Simulation summary

At the PBEsol level, trigonal Cu$_{2}$InAlO$_{4}$(10$\bar{1}$0) in P$\bar{3}$m1 (5.3 Å thick) shows an electron affinity of 4.3 eV.

According to r2SCAN, orthorhombic BiPO$_{4}$(100) in Cmcm (10.5 Å thick) has an electron affinity of 3.9 eV.

According to PBE, zinc-blende SnC(110) (d$_{slab}$ = 3.6 Å, hydrogen termination) has an electron affinity of 2.1 eV.

According to rSCAN, trigonal ordered Ga$_{0.5}$Al$_{0.5}$P(11$\bar{2}$0) in P3m1 (3.8 Å thick) has an electron affinity of 3.8 eV.

According to PBEsol, orthorhombic NaSi$_{2}$N$_{3}$(110) in Cmc2$_{1}$ (9.5 Å thick) has an electron affinity of 1.4 eV.

As measured, HfO2 (phase not stated) has an electron affinity of 2.7 eV. According to LDA, monoclinic HfO$_{2}$(001) (5.2 Å thick) (remark: doubtful: the cells may differ in a second way, such as a distortion that only some of them made, so their differences needn't come from the stated change) has an electron affinity of 3.3 eV.

According to HSE06, a sheet of GeBiSbTe4 in R3m (1 layer) (remark: doubtful) has an electron affinity of 4.8 eV.

According to PBE, a silicon-on-arsenic substitution (Si$_\text{As}$) (site 3 of 3) in a sheet of ordered GeAs$_{0.5}$P$_{0.5}$ (16.7% Si substitution) (remark: doubtful) has an electron affinity of 5.0 eV.

According to r2SCAN+rVV10, an ultrathin sheet of rhombohedral ScSbSe$_{2}$Te in R3m (2L) (remark: doubtful) has an electron affinity of 5.8 eV.

According to PBEsol, a (0001)-cut slab of Al$_{2}$O$_{3}$ (thickness ~13 Å, Sc replacing the outermost Al atoms) has an electron affinity of 1.0 eV.

According to PBEsol, orthorhombic HInO$_{2}$(100) in Pmn2$_{1}$ (4.9 Å thick) has an electron affinity of 4.6 eV.

At the PBE level, tetragonal GeO$_{2}$(001) in P4$_{3}$2$_{1}$2 (7.3 Å thick) shows an electron affinity of 6.1 eV.

According to HSE06@PBE, thortveitite-type In$_{2}$Ge$_{2}$O$_{7}$(110) in C2/m (15.9 Å thick) has an electron affinity of 5.7 eV.

According to HSE06, orthorhombic Al$_{3}$As$_{2}$Sb(100) in Imm2 (8.3 Å thick) has an electron affinity of 4.0 eV.

According to HSE06, an ultrathin sheet of trigonal ordered GaTe$_{0.5}$Se$_{0.5}$ in P$\bar{3}$m1 (1 layer thick) (remark: doubtful) has an electron affinity of 3.5 eV.

According to WC, the (110) surface of In2NP in Pmc21 (16.6 Å film) has an electron affinity of 4.6 eV.

Experimentally, Si3N4 (amorphous) has an electron affinity of 2.1 eV. According to HSE06@PBE, β-Si$_{3}$N$_{4}$(0001) (5.8 Å thick) has an electron affinity of 3.3 eV.

According to LDA, a sheet of CrBr3 in R-3 (1 layer) has an electron affinity of 5.0 eV.

According to PBE, tetragonal scheelite BiVO$_{4}$(001) in I4$_{1}$/a (8.7 Å thick) has an electron affinity of 5.3 eV.

According to PBEsol, rhombohedral ordered K$_{0.5}$Na$_{0.5}$I(11$\bar{2}$0) in R$\bar{3}$m (7.1 Å thick) has an electron affinity of 2.0 eV.

According to HSE06@PBE, the (010) surface of InGa2Al2As5 in Cm (4.1 Å film) has an electron affinity of 3.4 eV.

At the PBEsol level, rhombohedral CdInAlO$_{4}$(11$\bar{2}$0) in R3m (8.4 Å thick) shows an electron affinity of 4.7 eV.

According to r2SCAN+D3(BJ), the (11-20) surface of GaAlNP in P3m1 (8.7 Å film) has an electron affinity of 4.1 eV.

According to LDA, an ultrathin sheet of monoclinic LiPO$_{2}$H$_{2}$ in C2/m (1 layer thick) has an electron affinity of 1.2 eV.

According to RPBE, the (001) surface of Ta3N5 in Cmcm (10.2 Å film) has an electron affinity of 3.1 eV.

At the HSE06@PBE level, the (100) surface of orthorhombic ZnGeN2 in Pna21 (5.5 Å film) shows an electron affinity of 3.9 eV.

At the PBE+D3(BJ) level, a sheet of 3R-WS2 in R3m (1 layer) shows an electron affinity of 3.8 eV.

At the LAK level, an ultrathin sheet of rhombohedral CdCl$_{2}$ in R$\bar{3}$m (3L) shows an electron affinity of 3.9 eV.

At the rSCAN level, orthorhombic ordered In$_{0.4}$Ga$_{0.6}$As(100) in Imm2 (8.4 Å thick) shows an electron affinity of 4.0 eV.

At the PBE+D3(BJ) level, a free-standing 2D crystal of MnC2O6 in P2_1/c, #14 (1 layer) shows an electron affinity of 6.7 eV.

According to PBEsol, an ultrathin sheet of ordered AlTe$_{0.5}$Se$_{0.5}$ (remark: doubtful) has an electron affinity of 3.7 eV.

In the lab, CdS (P63mc) shows an electron affinity of 4.5 eV (approximate value). According to r2SCAN+D4, a (10$\bar{1}$0) slab of greenockite (CdS) (14.3 Å thick) has an electron affinity of 4.4 eV.